Calculated properties

amorphous Al2O3 between TiN(001) electrodes, O atom (bonded to 3 Al at 1.77 to 1.88 Å; 2.4 Å from the defect's centre; 3.7 Å into the amorphous Al2O3 from the electrode's outer plane) at an O vacancy (2.2 Å into the amorphous Al2O3 from the electrode's outer plane) in a stack
functional: PBEsol ΔSCF on r2SCAN geometries
remark: atoms' shifts narrowly missed their lab check; one small model of the interface; the stack has a lower, rebuilt form; the oxide's binding energies are probably too high
core-level O 1s binding energy (from the Fermi level, calibrated to one measured line): 532.58 eV

amine-functionalized monoclinic HfO2(001) bearing 3.8 bridging NH2 and 3.8 bridging OH groups per square nanometer, O atom (bonded to Mo; accepting an H bond from N; one of 2 alike) of intact adsorbed MoO2Cl2, at a coverage of 0.95/nm²
functional: PBEsol ΔSCF on r2SCAN+rVV10 geometries
remark: its lab check passed, but had no case like this; the surface is metastable, as it has a lower form
core-level O 1s binding energy (from the vacuum level of the adsorbate-free surface, calibrated to one measured line): 535.35 eV
core-level O 1s binding-energy shift (relative to the substrate's own line): 0.54 eV

clean α-Al2O3(1-102), surface O atom (bonded to H and 3 Al; donating an H bond to S; 0.1 Å above the adsorbate-free surface's top heavy atom) beside reacted EtSH (split into C2H5S (on Al) and H (on O)), at a coverage of 0.82/nm²
functional: r2SCAN ΔSCF on r2SCAN+rVV10 geometries
remark: its lab check passed, but had no case like this; other products may be lower
core-level O 1s binding energy (from the vacuum level of the adsorbate-free surface, calibrated to one measured line): 537.38 eV
core-level O 1s binding-energy shift (relative to the substrate's own line): 1.36 eV
initial-state part of the O 1s shift (relative to the substrate's own line): 1.17 eV
final-state (screening) part of the O 1s shift (relative to the substrate's own line): 0.19 eV

bare monoclinic ZrO2(-111), surface O atom (bonded to Zr, and to Si of the adsorbate; 0.7 Å above the adsorbate-free surface's top heavy atom) beside the adsorbed product of the step SiCl3* → SiCl2* + Cl* (earlier: Si2Cl6 dissociates at its bond to SiCl3; SiCl3 = trichlorosilyl), coverage 0.75 per nm²
functional: PBEsol ΔSCF on r2SCAN+rVV10 geometries
remark: its lab check passed, but had no case like this; the product may have lower forms
core-level O 1s binding energy (from the vacuum level of the adsorbate-free surface, calibrated to one measured line): 535.46 eV
core-level O 1s binding-energy shift (relative to the substrate's own line): 0.12 eV

AlN (10-10) face with all top aluminum sites singly occupied by OH and all top nitrogen sites singly occupied by hydrogen, surface O atom (bonded to H and Al, and to Al of the adsorbate; donating an H bond to O; level with the adsorbate-free surface's top heavy atom) beside intact adsorbed AlMe2Cl, at a coverage of 1.08/nm²
functional: HSE06 ΔSCF on r2SCAN+rVV10 geometries
remark: its lab check passed, but had no case like this; the surface is metastable, as it has a lower form
core-level O 1s binding energy (from the vacuum level of the adsorbate-free surface, calibrated to one measured line): 537.17 eV

hydroxylated bixbyite In2O3(111), with 3.4 bridging OH per nm², O atom (in C2H3O2; bonded to C, and to In of the surface; accepting an H bond from O) of reacted acetic acid (split into C2H3O2 (on In) and H (on O)), coverage 0.56 per nm²
functional: r2SCAN ΔSCF on r2SCAN+rVV10 geometries
remark: other products may be lower
core-level O 1s binding energy (from the vacuum level of the adsorbate-free surface, calibrated to one measured line): 536.38 eV
core-level O 1s binding-energy shift (relative to the substrate's own line): 2.51 eV
initial-state part of the O 1s shift (relative to the substrate's own line): 1.28 eV
final-state (screening) part of the O 1s shift (relative to the substrate's own line): 1.23 eV

hydroxylated wz-ZnO(0001) (5.6 μ-OH nm⁻²), O atom (in HO2; bonded to O, and to Zn of the surface; accepting an H bond from O) of reacted H2O2 (split into HO2 (on Zn) and H (on O)), at a coverage of 0.92/nm²
functional: HSE06 ΔSCF on r2SCAN+rVV10 geometries
remark: the slab has an unscreened polarization field; the slab's own field lowers the top's lines by roughly 0.2 eV against the substrate's; other products may be lower; less sure, as electrons probably drifted into a level that the hole pulls down
core-level O 1s binding energy (from the vacuum level of the adsorbate-free surface, calibrated to one measured line): 534.71 eV
core-level O 1s binding-energy shift (relative to the substrate's own line): 1.60 eV

pristine copper (111) substrate, O atom (in C4H10AlO; bonded to C and Al, and to Cu of the surface) of the adsorbed product of the step AlMe2(OiPr) → AlMe(OiPr)* + Me*, at a coverage of 1.14/nm²
functional: r2SCAN ΔSCF on r2SCAN+rVV10 geometries
remark: its lab check passed, but had no case like this; the product may have lower forms
core-level O 1s binding energy (from the Fermi level, calibrated to one measured line): 531.05 eV

silanol-terminated SiO2 (α-cristobalite, (101) face) with 4.9 single ≡Si–OH sites per nm², O atom (in CH3AlClO3; bonded to H and O; accepting an H bond from O, donating an H bond to O) of the adsorbed product of the step O-AlMeCl* + O3 → O-AlCl(CH2-OOOH)* (earlier: AlMe2Cl monomer binds at O-H and loses Me as CH4), at a coverage of 0.61/nm²
functional: PBEsol ΔSCF on r2SCAN+rVV10 geometries
remark: its lab check passed, but had no case like this; the product may have lower forms; less sure, as electrons probably drifted into a level that the hole pulls down
core-level O 1s binding energy (from the vacuum level of the adsorbate-free surface, calibrated to one measured line): 539.37 eV
core-level O 1s binding-energy shift (relative to the substrate's own line): 1.43 eV

hydroxylated anatase TiO2(001) slab with 4.7 terminally bound OH per nm² of surface, surface O atom (bonded to Ti, and to Ti of the adsorbate; level with the adsorbate-free surface's top heavy atom; one of 2 alike) beside the adsorbed product of the step O-H* + O-TiI3* → (O)2TiI2* + HI (earlier: TiI4 binds at O-H and loses I as HI), at a coverage of 0.78/nm²
functional: HSE06 ΔSCF on r2SCAN+rVV10 geometries
remark: its lab check passed, but had no case like this; the real surface's full reconstruction is left out; the product may have lower forms
core-level O 1s binding energy (from the vacuum level of the adsorbate-free surface, calibrated to one measured line): 536.00 eV
core-level O 1s binding-energy shift (relative to the substrate's own line): 0.25 eV

pristine rhodium (111) substrate, O atom (bonded to C; O-C 1.15 Å; one of 2 alike) of intact adsorbed dicobalt hexacarbonyl tert-butylacetylene, at a coverage of 1.01/nm²
functional: RPBE ΔSCF on r2SCAN+rVV10 geometries
remark: its lab check passed, but had no case like this; partly dissociated, with a bond stretched by over 18%; at best metastable, as a reacted form is lower; a charge-transfer final state, so the main line may lie higher
core-level O 1s binding energy (from the Fermi level, calibrated to one measured line): 532.07 eV

Ge(100)-(2×1), with one OH and one H on each dimer, and every OH on the same side of the row, surface O atom (bonded to H and Ge, and to Zn of the adsorbate; donating an H bond to O; level with the adsorbate-free surface's top heavy atom) beside reacted ZnEt2 (split into C2H6OZn (with OH from the slab, on O) and C2H5 (on Ge)), coverage 0.78 per nm²
functional: HSE06 ΔSCF on r2SCAN+rVV10 geometries
remark: its lab check passed, but had no case like this; other products may be lower
core-level O 1s binding energy (from the vacuum level of the adsorbate-free surface, calibrated to one measured line): 536.45 eV

clean GaN(10-10), O atom (bonded to O, and to N of the surface) of intact adsorbed O3, at a coverage of 1.01/nm²
functional: PBEsol ΔSCF on r2SCAN+rVV10 geometries
remark: its lab check passed, but had no case like this; at best metastable, as a reacted form is lower; less sure, as electrons probably drifted into a level that the hole pulls down
core-level O 1s binding energy (from the vacuum level of the adsorbate-free surface, calibrated to one measured line): 538.02 eV

bare hexagonal La2O3(0001), surface O atom (bonded to 3 La, and to Si of the adsorbate; 0.4 Å above the adsorbate-free surface's top heavy atom) beside reacted SiMe3Cl (split into C3H9Si (on O) and Cl (on La)), coverage 0.83 per nm²
functional: r2SCAN ΔSCF on r2SCAN+rVV10 geometries
remark: its lab check passed, but had no case like this; other products may be lower; a little less sure, as it converged slowly
core-level O 1s binding energy (from the vacuum level of the adsorbate-free surface, calibrated to one measured line): 535.23 eV

Ru(0001), with a quarter layer of O in hcp hollows (2×2), surface O atom (bonded to Ru, and to W of the adsorbate; 1.0 Å above the adsorbate-free surface's top heavy atom) beside reacted WCl6 (split into Cl4W (on O and Ru) and 2 × Cl (on Ru)), coverage 0.99 per nm²
functional: r2SCAN ΔSCF on r2SCAN+rVV10 geometries
remark: its lab check passed, but had no case like this; other products may be lower
core-level O 1s binding energy (from the Fermi level, calibrated to one measured line): 530.48 eV

amorphous Ta2O5 with a surface OH density of 4.7 nm⁻², O atom (in C7H12NOZr; bonded to H and Zr; accepting an H bond from O) of the adsorbed product of the step O-Zr(C5H5)(NMe2)2* + H2O → O-Zr(C5H5)(NMe2)(OH)* + HNMe2 (earlier: ZrCp(NMe2)3 binds at O-H and loses NMe2 as HNMe2), at a coverage of 0.79/nm²
functional: PBEsol ΔSCF on r2SCAN+rVV10 geometries
remark: its lab check passed, but had no case like this; one small patch, and a learned potential made the glass; the surface is metastable, as it has a lower form; the product may have lower forms
core-level O 1s binding energy (from the vacuum level of the adsorbate-free surface, calibrated to one measured line): 536.53 eV
core-level O 1s binding-energy shift (relative to the substrate's own line): 1.19 eV